According to RPBE on r2SCAN geometries, Os impurity in Pd2Si [P-62m, #189] (rich limits set by the pure elements or spontaneous vacancies, ignoring other compounds) (remark: the same calculation in r2SCAN missed its lab check) has an equilibrium activation energy Q for diffusion via Pd vacancies in the Pd-rich limit, measured from its lowest-energy site of 2.74 eV and an activation energy for Pd-vacancy-mediated diffusion at equilibrium under Si-rich conditions, referenced to the most stable site of 1.75 eV.